1. TaNb7As3P5 (space group C2, no. 5), neutral vacant arsenic site (Va_As) (next to 4 Nb and 2 Ta), 32-atom supercell, referenced to the pure elements: optB88-vdW (remark: doubtful: it includes the strain energy of another functional's geometry) E_f 3.50 eV